Crystal, Space group, Case, Theory, Result
tetragonal strontium iridium hydride (Sr₂IrH₅), I4mm, +2.4% [001] uniaxial strain, PBEsol+D3(BJ), wavenumber of the lowest-lying optical phonon at the Brillouin zone centre (negative if imaginary) 119.2 cm⁻¹
trigonal Mg₂Cd₄Se₅Te, P3m1, under 0.5 GPa, PBEsol, wavenumber of the lowest-lying optical phonon at the Brillouin zone centre (negative if imaginary) 20.06 cm⁻¹
gamma′-Ni₃Ti, -, -, BEEF-vdW, wavenumber of the lowest-lying optical phonon at the Brillouin zone centre (negative if imaginary) 194.7 cm⁻¹
tetragonal strontium beryllium nitride (Sr₂BeN₂), I4/mmm, -, LDA, wavenumber of the lowest-lying optical phonon at the Brillouin zone centre (negative if imaginary) 109.0 cm⁻¹
cubic intermetallic BaSr₂Mg, Fm3̄m, -, HSE06, wavenumber of the lowest-lying optical phonon at the Brillouin zone centre (negative if imaginary) 79.38 cm⁻¹
monoclinic ThLi₂Br₂I₄, C2/m, -, PET-MAD-S 1.6 (machine-learned potential), wavenumber of the lowest-lying optical phonon at the Brillouin zone centre (negative if imaginary) 27.39 cm⁻¹
orthorhombic HgAg₂SiS₂Se₂, Fmm2, -, r2SCAN, wavenumber of the lowest-lying optical phonon at the Brillouin zone centre (negative if imaginary) 11.37 cm⁻¹
tetragonal intermetallic MgCuZn₂, I4/mmm, -, r2SCAN, wavenumber of the lowest-lying optical phonon at the Brillouin zone centre (negative if imaginary) 117.5 cm⁻¹
FeB-type HfSi, Pnma, under 2.5 GPa, r2SCAN, wavenumber of the lowest-lying optical phonon at the Brillouin zone centre (negative if imaginary) 114.0 cm⁻¹
rhombohedral Ga₃InAs₂Sb₂, R3m, "+3% equibiaxial strain in (112̄0), other strain components zero", PBEsol, wavenumber of the lowest-lying optical phonon at the Brillouin zone centre (negative if imaginary) 33.18 cm⁻¹
Cd4SSe3, Pmn21, at 3 GPa, Stillinger-Weber (force field), wavenumber of the lowest-lying optical phonon at the Brillouin zone centre (negative if imaginary) 78.07 cm⁻¹
Fr2WOCl5, I4mm, at 8 GPa, PET-MAD-S 1.6 (machine-learned potential), wavenumber of the lowest-lying optical phonon at the Brillouin zone centre (negative if imaginary) 41.50 cm⁻¹
orthorhombic intermetallic ZrCu₂Ni₂Ga, Imm2, -, HSE06, wavenumber of the lowest-lying optical phonon at the Brillouin zone centre (negative if imaginary) 52.35 cm⁻¹
tetragonal magnesium cadmium mercury selenide (MgCd₂HgSe₄), I4̄2m, under biaxial strain of -1.2% in the (001) plane, r2SCAN, wavenumber of the lowest-lying optical phonon at the Brillouin zone centre (negative if imaginary) 32.53 cm⁻¹
hexagonal magnesium ruthenium arsenide (MgRuAs), P6̄2m, -, MACE-MPA-0 (machine-learned potential), wavenumber of the lowest-lying optical phonon at the Brillouin zone centre (negative if imaginary) 88.38 cm⁻¹
cubic intermetallic ZrTaZn₄, F4̄3m, -, PBEsol, wavenumber of the lowest-lying optical phonon at the Brillouin zone centre (negative if imaginary) 96.54 cm⁻¹
tetragonal Li₂MgSiTe₄, I4̄2m, "uniaxial ε_[100] = +2%, ε_⊥ = 0", PBEsol, wavenumber of the lowest-lying optical phonon at the Brillouin zone centre (negative if imaginary) 44.10 cm⁻¹; mean electronic dielectric constant ε_∞ 6.480; static refractive index n(0) averaged over directions 2.546
tetragonal intermetallic Mg₂ScSn, P4/mmm, under 2 GPa, LDA, wavenumber of the lowest-lying optical phonon at the Brillouin zone centre (negative if imaginary) 155.5 cm⁻¹
hexagonal iron lead antimonide (Fe₃PbSb₂), P6̄m2, -, HSE06, wavenumber of the lowest-lying optical phonon at the Brillouin zone centre (negative if imaginary) 51.69 cm⁻¹
MgHgSi2P4, I-4, -, r2SCAN, wavenumber of the lowest-lying optical phonon at the Brillouin zone centre (negative if imaginary) 70.05 cm⁻¹; average lattice thermal conductivity at 300 K 7.195 W m-1 K-1; lattice contribution to the thermal conductivity normal to the c axis at 300 K 7.351 W m-1 K-1; lattice contribution to the c-axis thermal conductivity at 300 K 6.883 W m-1 K-1; orientation-averaged phonon thermal conductivity at 300 K for isotopically pure material 7.288 W m-1 K-1
monoclinic zirconium titanium sulfide (Zr₂TiS₆), C2/m, -, r2SCAN+rVV10, wavenumber of the lowest-lying optical phonon at the Brillouin zone centre (negative if imaginary) 53.48 cm⁻¹
rhombohedral ScCaSeS, R3m, -, HSE12s, wavenumber of the lowest-lying optical phonon at the Brillouin zone centre (negative if imaginary) 175.4 cm⁻¹
tetragonal potassium cadmium tin oxide (K₂CdSnO₄), I4̄, -, r2SCAN, wavenumber of the lowest-lying optical phonon at the Brillouin zone centre (negative if imaginary) 85.70 cm⁻¹; mean electronic dielectric constant ε_∞ 3.265; static refractive index n(0) averaged over directions 1.807; optical birefringence (extraordinary minus ordinary) -0.025
tetragonal intermetallic Zr₂CuSn, P4/mmm, -, r2SCAN, wavenumber of the lowest-lying optical phonon at the Brillouin zone centre (negative if imaginary) 81.91 cm⁻¹
GeSe2, P63mc, "-4.5% biaxial strain in the (0001) plane, other dimensions held", r2SCAN+rVV10, wavenumber of the lowest-lying optical phonon at the Brillouin zone centre (negative if imaginary) 26.06 cm⁻¹
Zr2VC3, I4/mmm, -, PBEsol, wavenumber of the lowest-lying optical phonon at the Brillouin zone centre (negative if imaginary) 168.1 cm⁻¹
ilmenite-type ZnSiO3, R-3, -2.25% uniaxial strain along [1-100], r2SCAN, wavenumber of the lowest-lying optical phonon at the Brillouin zone centre (negative if imaginary) 148.8 cm⁻¹
tetragonal magnesium indium tin arsenide (MgIn₂SnAs₄), I4̄2m, under biaxial strain of +1% in the (001) plane, HSE06, wavenumber of the lowest-lying optical phonon at the Brillouin zone centre (negative if imaginary) 63.44 cm⁻¹
ScLiO2, P63/mmc, -, MACE-MPA-0 (machine-learned potential), wavenumber of the lowest-lying optical phonon at the Brillouin zone centre (negative if imaginary) -72.85 cm⁻¹
FrBrCl, C2/m, -, PET-MAD-S 1.6+D3(BJ) (machine-learned potential), wavenumber of the lowest-lying optical phonon at the Brillouin zone centre (negative if imaginary) 27.40 cm⁻¹
chalcopyrite SnCdAs₂, I4̄2d, +1% [110] uniaxial strain, PET-OMAD-S+D3(BJ) (machine-learned potential), wavenumber of the lowest-lying optical phonon at the Brillouin zone centre (negative if imaginary) 41.36 cm⁻¹
GaAlNP, R3m, at 4 GPa, PBEsol, wavenumber of the lowest-lying optical phonon at the Brillouin zone centre (negative if imaginary) 112.4 cm⁻¹